the reaction (CH3)3CNH2* → CH3C(CH2)(CH3)NH2* + H* on Ru(0001) precovered with 1.3 dmpd per nm², 1.59 nm² cell, dmpd: 2,4-dimethylpentadienyl; r²SCAN+rVV10//rev-vdW-DF2 (remark: the same calculation in rev-vdW-DF2 missed its lab check on clean surfaces' barriers); reaction barrier measured from the adsorbed reactant: 0.61 eV